DFT results

PBE run on Ti2AgCu3Al2 (space group #6), (010) in-plane biaxial strain of -4.5%, no out-of-plane cell relaxation finished: average nearest-neighbour interatomic distance = 2.472 angstrom, d_min(Cu–first shell) = 2.377 angstrom, d_max from Cu to its first coordination shell = 2.938 angstrom
r2SCAN+SOC run on AgLiTcCl6 (space group #146) finished: calculated energy band gap = 0.0 eV